Compound & Symmetry & Case & Theory & Remark & Result \\
\hline
amorphous InGaZnO4 quenched at 270 K/ps & - & O atom (neighbours Ga at 1.84 Å (which has 4 O), Ga at 1.91 Å (5 O), Zn at 2.02 Å (5 O)), pristine, quenched model 5 & r²SCAN ΔSCF & not checked against measurements; a learned potential made the glass & O 1s XPS binding energy shift vs. the mean over O atoms in the defect-free film -0.42 eV \\
SiO2(101) (α-cristobalite, single SiOH: 4.9 nm⁻²) & - & O atom (in a molecule with no bond to the surface; bonded to H and C; accepting 2 H bonds from O, donating an H bond to O) of intact adsorbed MeOH, 0.61 nm⁻² coverage & PBEsol ΔSCF on r²SCAN+rVV10 geometries & not checked against measurements & O 1s core-level shift (CLS) with respect to O bonded to H and C in gas-phase MeOH 0.00 eV \\
aminated (001) surface of monoclinic HfO2 with 3.8 bridging NH2 and 3.8 bridging OH groups per nm² & - & O atom (in C2H3O2; bonded to C; accepting an H bond from N) of reacted acetic acid (split into C2H3O2 (on Hf) and H (on N)), 0.95 nm⁻² coverage & HSE06 ΔSCF on r²SCAN+rVV10 geometries & not checked against measurements; the surface is metastable, as it has a lower form; other products may be lower & chemical shift ΔE_b of the oxygen 1s binding energy relative to oxygen bonded to carbon in AcOH vapour -2.01 eV \\
α-Al2O3 & #167 & selenium-on-oxygen substitution, charge 0, atom: O with 4 Al at 1.77 to 2.06 Å, 3.9 Å from the defect & HSE06 ΔSCF on r²SCAN geometries & such values missed their lab check & change in oxygen 1s binding energy from its perfect-crystal value 0.40 eV \\
amorphous In-Ga-Zn oxide (In:Ga:Zn = 2:1:1) & - & O atom (neighbours Ga at 1.86 Å (which has 4 O), In at 2.25 Å (4 O), Zn at 2.25 Å (4 O), In at 2.29 Å (6 O); 2.45 Å from the defect) at an O vacancy (charge 0; the missing O was bonded to 1 In, 1 Ga and 1 Zn; nearest metals Ga at 1.5 Å, In at 1.7 Å, Zn at 2.0 Å, Ga at 3.1 Å and Zn at 3.5 Å) & r²SCAN ΔSCF & not checked against measurements; a learned potential made the glass & O 1s XPS binding energy shift vs. the mean over O atoms in the defect-free film 0.18 eV \\